Simulation summary

Calculations on Re5B7 (space group P6_3/mmc, #194) with r2SCAN yield a volume per atom of 9.8 Å3/atom.

With r2SCAN, we obtain for Sr4Sb2O9 (space group P2_1/c, #14) a volume per atom of 14.3 Å3/atom.

With r²SCAN+rVV10, we obtain for CsV2Se2 (space group I4/mmm) a volume per atom of 23.2 Å3/atom.

With PBEsol, we obtain for TiVMn3Sn (space group P3m1, #156) a volume per atom of 13.1 Å3/atom.

With PBEsol, we obtain for MnAs2 (space group Pnnm, #58) a volume per atom of 15.3 Å3/atom.

With r2SCAN, we obtain for La3Rh4Zn4 (space group Immm, #71) a volume per atom of 19.5 Å3/atom.

With r²SCAN+rVV10, we obtain for Nb2Se5 (space group C2/m, #12) a volume per atom of 22.9 Å3/atom.

Calculations on TaRhZn (space group P4/mmm, #123) with r2SCAN yield a volume per atom of 15.1 Å3/atom.

Calculations on Fe4Ti3O12 (space group P1, #1) with r²SCAN+U yield a volume per atom of 11.5 Å3/atom.

Calculations on Au2RuSe3 (space group P63/mmc) with r²SCAN+rVV10 yield a volume per atom of 20.8 Å3/atom.

With r²SCAN+rVV10, we obtain for La2AlSe5 (space group Pm, #6) (NSP calculation) a volume per atom of 26.1 Å3/atom.

With r²SCAN+rVV10, we obtain for NbRuSe4 (space group C2/m, #12) a volume per atom of 21.6 Å3/atom.

Calculations on PNSe (space group Cmc2_1, #36) (NSP calculation) with r²SCAN+rVV10 yield a volume per atom of 18.4 Å3/atom.

Calculations on Zn2GeO3 (space group P2_1, #4) with r2SCAN yield a volume per atom of 13.5 Å3/atom.

Calculations on SrLa2ZnO5 (space group Ccce, #68) with r2SCAN yield a volume per atom of 15.1 Å3/atom.

With r2SCAN, we obtain for Mn3CoGe4 (space group R3, #146) a volume per atom of 13.5 Å3/atom.